Compound, Space group, System, Functional, Remark, Result
atomic manganese at the coherent boundary between (111)-oriented Cu and two-layer h-BN, -, "one solute atom per 0.66 nm², matched at 1:1 surface cells, rotated by 0°, BN strained by 0.7% and 0.7%", RPBE+D4, "the same calculation in r2SCAN missed its lab check; an idealized interface, with no sites tried inside the BN", Rice-Wang change in the work of separation per solute atom (negative if embrittling) (solute on the Cu fracture surface) -0.07 eV
a Si dangling bond (backed by three Si) near the interface of HfO2/SiO2 on Si(001), -, "0.6 Å into the Si from interface 1, the upper (001) face of Si against SiO2", HSE06, one site in one model; this method failed its lab check, effective correlation energy U (charge 0) 0.83 eV
gaseous AlF3(NH3), -, -, PBE0-D3(BJ), -, Al-F distance (centre to ligand) 1.657 Å; Al-N distance (centre to ligand) 1.994 Å; intrinsic atomic orbital charge on the central Al 1.65 e; Bader charge on the central Al 2.57 e
4H-SiC, P63mc, "vacancy of Si, 4H polytype, charge -2, spin 1, on the quasi-cubic site of Si, about Cs symmetry, nucleus: Si with 4 C at 1.83 to 1.90 Å, 1.83 Å from the atom with the most spin", HSE06, not fully relaxed; the isotropic part lacks core polarization, isotropic ²⁹Si hyperfine coupling a 15.0 MHz; axial ²⁹Si hyperfine coupling b (A∥ = a + 2b) 0.30 MHz
anatase TiO2 with 6 Hf for Ti in 8 formula units, -, "one quasi-random cell, stress-free, space group C2/m, the ideal anatase cell's axes a ≤ b, single domain at 0 K and fixed strain", PBEsol, the same calculation in r2SCAN+rVV10 missed its lab check, permittivity between fields of ±1 MV/cm (along a) 22.7; polarization induced by 1 MV/cm (along a) 1.92 μC/cm²; energy density stored at 1 MV/cm (along a) 0.96 J/cm³
α-cristobalite SiO2(101) with 4.9 single silanols per nm², -, "Mo atom (in Cl3HMoO; bonded to O and 3 Cl, and to O of the surface) of the adsorbed product of the step O-MoCl4* + H2O → O-MoCl3(OH)* + HCl (earlier: MoCl5 binds at O-H and loses Cl as HCl), coverage 0.61 per nm²", r²SCAN on r²SCAN+rVV10 geometries, the product may have lower forms, "Bader charge of Mo (ground state) 2.30 e; Bader charge of Mo (with the core hole, counting its charge) 2.02 e; local spin moment of Mo (ground state) 0.83 μB; local spin moment of Mo (with the core hole) 0.74 μB; adsorbate's gain of Bader electrons with the core hole (which overstates the charge transfer) 0.40"
the gas-phase reaction AgCl(NH3) → AgCl + NH3, -, -, ωB97M(2)//PBE0-D3(BJ), not checked against measurements, bond dissociation enthalpy at 298 K 129.1 kJ/mol
one excess H2O in molecular or dissociated (2 OH) form in a-InGaZnO (In/Ga/Zn = 2/1/2), -, "at a site beside a void where it rests at charge 0 as two hydroxyls, with O bonded to In at 2.10 Å, In at 2.12 Å, and O bonded to Zn at 2.06 Å, Zn at 2.16 Å, In at 2.32 Å", r2SCAN, "a learned potential made the glass; not checked against measurements, and a related check on crystals missed; one site in one model; includes a lasting rearrangement of the glass", energy as two hydroxyls less that as the whole molecule -0.62 eV
gaseous SnMe2F2⁻, -, "doublet, anion of: difluorodimethyltin", ωB97X-D3(BJ), -, Hirshfeld charge on the Sn atom 0.31 e; Hirshfeld charge on each methyl ligand -0.22 e; Hirshfeld charge on each F atom -0.43 e; Hirshfeld spin population on the Sn atom 0.66; Hirshfeld spin population on each methyl ligand 0.08; Hirshfeld spin population on each F atom 0.09
one F atom replacing one O atom in amorphous In-Ga-Zn oxide (In:Ga:Zn atomic ratio 5:1:3), -, "at an O site originally bonded to Zn at 1.90 Å, Zn at 2.10 Å, In at 2.11 Å, In at 2.15 Å", HISS, a learned potential made the glass; not checked against measurements; one site in one model, transition level below conduction band (+1/-1) -1.14 eV
gas-phase dissociative ionization e⁻ + Et2S → CH3CHSCH2CH3⁺ + H + 2 e⁻, -, parent molecule: diethyl sulfide, PBE0-D3(BJ)//ωB97X-D3(BJ), not checked against measurements, thermochemical threshold energy at 0 K 10.11 eV
Br_Al defect 2.4 Å below the Al(111) surface, -, Br relaxes off the site, BEEF-vdW on rescaled rev-vdW-DF2 geometries, "the same calculation in rev-vdW-DF2 missed its lab check on pure metals; a whole plane shifted sideways, so it may depend on the slab's size", "substitution energy (Br taken from gaseous HBr minus ½ H2, Al returned to solid Al) 1.87 eV; segregation energy (from the like site 4.7 Å deep, negative if this site is favored) -0.41 eV"